Simulation summary

Formula & Case & Theory & Remark & Migration energy of the W–vacancy pair on Rh sites along [$\bar{1}$01] [eV] & Migration energy of the W–vacancy pair on Rh sites along [1$\bar{2}$1] [eV] \\
\hline
W diffusion along the coincidence interface of Rh(111) with Al-terminated α-Al$_2$O$_3$(0001) & 3:1 lattice match, 30° rotation, strains of -2.2% and -2.2% in Al$_2$O$_3$ & DFT-PBEsol & the same calculation in r2SCAN missed its lab check; an idealized interface; the cell's two interfaces act on each other across the thin layer & 2.37 & 2.37 \\